Simulation summary

* Ga for Ge in the film (site 4, with 3 Ti, 2 Ge and 2 Si as neighbours) at a contact of amorphous Ti0.33(Si,Ge)0.67 on Si0.5Ge0.5, sample 3: a tunnelling model on HSE06 with spin–orbit coupling log₁₀[ρ_c/(Ω cm²)] -8.82